First-principles data

formula	system	functional	remark	smallest-magnitude principal value of the ⁶⁹Ga hyperfine tensor [MHz]	middle principal value of A(⁶⁹Ga) by magnitude [MHz]	⁶⁹Ga principal hyperfine coupling constant (largest in magnitude) [MHz]
GaN	sulfur-on-nitrogen substitution adjacent to a lithium-on-gallium substitution, charge +1, spin 1, about Cs symmetry, nucleus: Ga with 4 N at 1.92 to 1.98 Å, 1.98 Å from the atom with the most spin, mean of 2 alike	HSE06 hybrid DFT	the isotropic part lacks core polarization	-45.4	-51.7	-52.1
AsGa	hydrogen interstitial defect adjacent to a magnesium-on-gallium substitution, charge -1, spin 1/2, about Cs symmetry, nucleus: Ga with 4 As at 2.41 to 2.47 Å, 4.86 Å from the atom with the most spin	HSE06 hybrid DFT	this charge is never the stable one; not fully relaxed; the isotropic part lacks core polarization	190	191	206